Calculated properties

Y5LiIn4 in P4/mmm, No. 123, at p = 1 GPa | LDA | near-Fermi-level density of states (DOS, window half-width ≈ 0.2 eV): 0.720 states/eV per atom